r²SCAN on HSE06 geometries gives Al_C in diamond (carbon) (charge +1, spin 1, about C3v symmetry) (remark: such values missed their lab check; probably depends on the cell's size; not corrected for spin contamination) an electron spin dipole-dipole part of the fine-structure parameter D of 889 MHz and an absolute value of the rhombic ZFS parameter E (spin-spin part) of 0.00 MHz.
r²SCAN+rVV10 with HSE06 band edges gives Hf on Mo's site in 3R-MoS2 (R3m) (remark: a further charge may be stable) a highest stable charge q of 0.00 e and a lowest thermodynamically stable charge state of -2 e.
LAK + Landauer transport predicts that C at the Σ9 (221)[1-10] symmetric tilt grain boundary in fcc Ir (interstitial, 2.25 solute atoms per nm²) (remark: the same calculation in r2SCAN missed its lab check on pure metals' clean boundaries; may not be converged) has an increase in resistance-area product over the clean boundary of 0.074 fΩ m², a resistance-area product of 0.748 fΩ m², an average electron reflection coefficient of 59.0 % and an areal Landauer conductance of 0.7893 ×10¹⁵ S/m².
ωB97X-D3(BJ) predicts that gaseous Zr(O)H⁺ (singlet, cation of: hydridooxozirconium) has a harmonic vibrational frequency of mode 1 of 3 (ascending order) of 581 cm-1, a harmonic vibrational frequency of mode 2 of 3 (ascending order) of 1089 cm-1 and a harmonic vibrational frequency of mode 3 of 3 (ascending order) of 1834 cm-1.
transition-state theory on r²SCAN+rVV10 gives the etch step (*Si)2(*SiH)SiH + HF(g) + H2O(g) → (*Si)(*SiH)SiHF + *SiH + H2O(g) (HF breaking the Si-Si back bond, with H2O as the proton's relay) on Si(100)-(2×1):H with one H on each dimer atom (1.18 nm² cell) (remark: this method missed its lab check on barriers) a log10 of the rate constant (s⁻¹) from the adsorbed state at 25 °C of -13.2, a log10 of the rate constant (s⁻¹) from the adsorbed state at 250 °C of -2.9 and a log10 of the rate constant (s⁻¹) from the adsorbed state at 600 °C of 2.5.
rev-vdW-DF2 predicts that CH3CCCCH3 adsorbed on the Al/Ni-terminated NiAl(110) surface (remark: this method missed its lab check) has a formation energy relative to CH4(g) and H2(g) of 5.32 eV.
r²SCAN-D4//ωB97X-D3(BJ) predicts that an intermediate of the gas-phase reaction Hf(CH3O)3Cp + cyclo[OSiH2OSiH2] → Hf(OSiH2OSiH2OCH3)(CH3O)2Cp (singlet, with both the old and the new bonds; second reactant: a molecular model of a siloxane ring of two Si; surface modeled: silica) (remark: not checked against measurements) has a ΔH(298 K) relative to separated reactants of -107.2 kJ mol⁻¹.
HISS + transition-state theory with r²SCAN prefactors predicts that a-In-Ga-O (In:Ga = 1:5) containing an H_i defect (180-atom sample no. 1) (remark: a learned potential made the glass; the activation energy is too high, to judge by measurements) has a log10 defect diffusivity (cm²/s), 100 °C, EF at conduction band minimum, trapping at q = -1 of -20.6, a log10 defect diffusivity (cm²/s), 200 °C, EF at conduction band minimum, trapping at q = -1 of -16.6, a log10 defect diffusivity (cm²/s), 300 °C, EF at conduction band minimum, trapping at q = -1 of -14.0 and a log10 defect diffusivity (cm²/s), 400 °C, EF at conduction band minimum, trapping at q = -1 of -12.1.
HSE06 on r²SCAN geometries gives an O atom (bonded to 2 Ga and 1 Zn; 2.93 Å from the defect) at an O vacancy (charge +2; the missing O was bonded to 2 Ga and 1 Zn; nearest metals Ga at 2.3 Å, Zn at 2.7 Å, Ga at 3.2 Å, Ga at 3.4 Å and Zn at 3.5 Å) in amorphous InGaZnO_x (In/Ga/Zn molar ratio 1/3/2) (remark: such values missed their lab check; a learned potential made the glass) an electric quadrupole coupling constant C_Q of the O-17 nucleus of 5.68 MHz.
RPBE//rev-vdW-DF2 gives Ru(CH3C(CH2)C(CH2)CH2)(CO)3 adsorbed on Ru(10-15) (remark: the same calculation in rev-vdW-DF2 missed its lab check; some starts fell apart, so it may be short-lived) a ΔE_form (ref. Ru(s), CH4(g), H2O(g), H2(g)) of 11.03 eV.
rev-vdW-DF2 on r²SCAN+rVV10 geometries predicts that one Ru atom on free-standing monolayer h-BN with a divacancy (remark: the same calculation in r2SCAN+rVV10 missed its lab check; the saddle is unconfirmed) has a relative energy of the permeation transition state (reference: isolated atom) of -7.48 eV and an energy at the through-sheet saddle point with respect to an adatom on the defect-free sheet of -6.33 eV.
PBE0-D3(BJ) on r²SCAN+rVV10 geometries predicts that the reaction Si-O + HF → Si-F + H-O of one molecule with one Si-O bond in amorphous SiOₓ with x = 1.5 (modelled as Si44O66) (at one 1.65 Å bond picked for a low transition state, with the attacked Si bonded to 3 O and 1 Si, and the leaving O to 2 Si at an angle of 136° to the bond) (remark: the same calculation in r2SCAN+rVV10 missed its lab check on reaction energies; the glass is a bond-switching model) has an E(product) − E(empty glass) − E(free molecule) of -0.16 eV.
HSE06 + Boltzmann transport with a constant relaxation time gives indium triphosphide (No. 166) (r2SCAN structure) (remark: the same calculation in r2SCAN missed its lab check on Hall coefficients for a constant mean free path; the mean Hall coefficient's sign depends on the scattering that is assumed) a 295 K ordinary Hall coeff. (low field, B along a, − for electrons, + for holes) of -106 ×10⁻¹⁰ m³/C, an ordinary Hall coefficient R0 in the low-field limit (T = 295 K, H ∥ c, negative for electrons) of -113 ×10⁻¹⁰ m³/C and a direction-averaged ordinary low-field Hall coefficient RH at 295 K (negative for electrons) of -108 ×10⁻¹⁰ m³/C.
DFT-r2SCAN predicts that Cu on Zn's site next to Li on Zn's site in wurtzite ZnO (P63mc) (in its lowest form at each charge) (remark: not checked against measurements) has a relaxation volume in charge state 0 of -4.3 Å^3, a dE_f/dε for biaxial strain in the (001) plane, tension positive, q = 0 of 52 meV/%, a minimum ∂E_form/∂ε over orientations, uniaxial tension along [100] with lateral relaxation, charge state 0 of 11 meV/% and a highest slope of formation energy vs. tensile strain among defect orientations, uniaxial stress along [100], charge 0 of 20 meV/%.
r²SCAN ΔSCF on r²SCAN+rVV10 geometries gives a surface Hf atom (bonded to 5 O, and to Cl of the adsorbate; 0.9 Å below the adsorbate-free surface's top heavy atom; one of 2 alike) beside the adsorbed product of the step HfCl3* → HfCl2* + Cl* (earlier: HfCl4 dissociates at its bond to Cl) on bare (-111) surface of monoclinic HfO2 (coverage 0.76 per nm²) (remark: its lab check passed, but had no case like this; the product may have lower forms; less sure for a transition metal in a compound) a Hf 4f7/2 CLS relative to the substrate component of 0.11 eV, a Hf 4f7/2 XPS shift due to initial-state effects, measured from the substrate's own peak of 0.03 eV and a final-state contribution to the Hf 4f7/2 core-level shift relative to the substrate peak of 0.08 eV.
RPBE + harmonic transition-state theory on rescaled r²SCAN geometries and vibrations predicts that interstitial I (I_i) diffusion in copper (No. 225) (at rest I takes a site of Cu and pushes that atom out, under 1 bar each of HI and H2, as if the solution stayed dilute and no compound formed) (remark: not checked against measurements; the small cell strains the interstitial, raising its energy; the small cell strains the saddle, raising its energy) has a log10 permeability in atoms/(m·s) at 100 °C of -71.5, a log10 permeability in atoms/(m·s) at 400 °C of -31.8 and a log10 permeability in atoms/(m·s) at 800 °C of -13.3.
PBEsol + Boltzmann transport with a constant mean free path predicts that W5Si3 (I4/mcm) (r2SCAN structure) (remark: the same calculation in r2SCAN missed its lab check; a component's sign depends on the scattering that is assumed) has a 295 K ordinary Hall coeff. (low field, B along a, − for electrons, + for holes) of -4.49 ×10⁻¹⁰ m³/C, an ordinary Hall coefficient R0 in the low-field limit (T = 295 K, H ∥ c, negative for electrons) of -0.950 ×10⁻¹⁰ m³/C and a direction-averaged ordinary low-field Hall coefficient RH at 295 K (negative for electrons) of -3.31 ×10⁻¹⁰ m³/C.
DFT-PBEsol gives oxygen as an interstitial impurity at the asymmetric 35.4° Σ27 boundary (1 -4 1)∥(-11 -4 5) of bcc molybdenum (site ranked 18 of 87 from the most stable by a learned potential, 0.79 solute atoms per nm²) (remark: not checked against measurements; the solute changed the boundary's structure) a segregation energy relative to the most stable bulk Mo site (negative = bound) of -2.29 eV.
G₀W₀@r²SCAN + r²SCAN relaxation energies predicts that Se_O in sinoite (disilicon dinitride oxide) (remark: the host's gap may be too narrow; the carriers probably lie mostly on the host's atoms; not converged with the cell's size; not checked against measurements) has a trap level Et − Ev (+1/0) of 1.12 eV.
DFT-r2SCAN gives wurtzite ZnO with Li on 16.7% of the cation sites and Al on 16.7% of the cation sites (stress-free, one quasi-random Zn32Li8Al8O48 cell) (remark: not checked against measurements) a square of the thickness-mode electromechanical coupling factor kt of 9.2 %.
ωB97M-V//PBE0-D3(BJ) predicts that gaseous Mn(MeCp)(CO)3 has a ground-state 2S+1 of 1.
rev-vdW-DF2//r²SCAN+rVV10 predicts that Co(CO)3(NO) on amorphous SiO2 with 4.1 OH/nm² (coverage 0.69 per nm², intact) (remark: the same calculation in r2SCAN+rVV10 missed its lab check; one small patch, and a learned potential made the glass; the surface is metastable, as it has a lower form) has an energy of adsorption, negative when adsorption is favorable of -0.57 eV.
binary-encounter-Bethe (BEB) theory on Hartree-Fock orbitals with an ωB97M-V threshold gives gaseous RhCp(CO)(OH2) (name: aqua(carbonyl)(cyclopentadienyl)rhodium) (remark: not checked against measurements; Hartree-Fock's electronic state may differ from DFT's) a σ_ion (total, electron impact, 50 eV) of 20.2 Å², a σ_ion (total, electron impact, 70 eV) of 21.7 Å², a σ_ion (total, electron impact, 100 eV) of 21.5 Å², a σ_ion (total, electron impact, 200 eV) of 17.5 Å², a σ_ion (total, electron impact, 500 eV) of 10.6 Å² and a σ_ion (total, electron impact, 1000 eV) of 6.49 Å².
r²SCAN+rVV10//rev-vdW-DF2 gives CHCHO* → C2H2* + O* on Pt(111) (remark: the same calculation in rev-vdW-DF2 missed its lab check) an activation barrier relative to the adsorbed reactant of 1.70 eV.